DFT results

Q: What does PBEsol give for SrAgPtSi2 [I-4m2]?
A: The resistivity times mean free path, ρλ (in the basal plane) is 13.94 10⁻¹⁶ Ω m², the resistivity times mean free path, ρλ (along c) is 11.56 10⁻¹⁶ Ω m², the Poisson's ratio (Hill average) is 0.296, the longitudinal speed of sound in a polycrystal is 4.635 km/s, the transverse speed of sound in a polycrystal is 2.493 km/s and the elastic Debye temperature is 312.3 K.

Q: What does PBEsol give for LaCuSb [P6_3/mmc]?
A: The resistivity times mean free path, ρλ (in the basal plane) is 14.15 10⁻¹⁶ Ω m², the resistivity times mean free path, ρλ (along c) is 19.05 10⁻¹⁶ Ω m², the Poisson's ratio (Hill average) is 0.256, the longitudinal speed of sound in a polycrystal is 4.410 km/s, the transverse speed of sound in a polycrystal is 2.526 km/s and the elastic Debye temperature is 290.3 K.

Q: What does LDA give for YVN2 [R-3m]?
A: The resistivity times mean free path, ρλ (in the basal plane) is 12.51 10⁻¹⁶ Ω m² and the resistivity times mean free path, ρλ (along c) is 16.34 10⁻¹⁶ Ω m².

Task: estimate the PBEsol result for HfNiSi [I4/mmm].
Answer: resistivity times mean free path, ρλ (in the basal plane) 14.09 10⁻¹⁶ Ω m², resistivity times mean free path, ρλ (along c) 7.762 10⁻¹⁶ Ω m², Poisson's ratio (Hill average) 0.254, longitudinal speed of sound in a polycrystal 5.603 km/s, transverse speed of sound in a polycrystal 3.216 km/s and elastic Debye temperature 436.7 K

Q: What does PBEsol give for TiCoAgCu [P4mm] (at 2 GPa)?
A: The resistivity times mean free path, ρλ (in the basal plane) is 9.688 10⁻¹⁶ Ω m² and the resistivity times mean free path, ρλ (along c) is 18.39 10⁻¹⁶ Ω m².

Task: estimate the PBEsol result for CaAlNbIr2 [I-4m2].
Answer: resistivity times mean free path, ρλ (in the basal plane) 15.72 10⁻¹⁶ Ω m², resistivity times mean free path, ρλ (along c) 12.92 10⁻¹⁶ Ω m², Poisson's ratio (Hill average) 0.386, longitudinal speed of sound in a polycrystal 4.508 km/s, transverse speed of sound in a polycrystal 1.940 km/s and elastic Debye temperature 244.8 K

Task: estimate the PBEsol result for Ti2Au3Ag [P4mm].
Answer: resistivity times mean free path, ρλ (in the basal plane) 21.87 10⁻¹⁶ Ω m² and resistivity times mean free path, ρλ (along c) 36.09 10⁻¹⁶ Ω m²

Q: What does PBEsol give for ZnRuAs [P4/nmm]?
A: The resistivity times mean free path, ρλ (in the basal plane) is 12.46 10⁻¹⁶ Ω m², the resistivity times mean free path, ρλ (along c) is 16.98 10⁻¹⁶ Ω m², the Poisson's ratio (Hill average) is 0.312, the longitudinal speed of sound in a polycrystal is 5.134 km/s, the transverse speed of sound in a polycrystal is 2.684 km/s and the elastic Debye temperature is 357.7 K.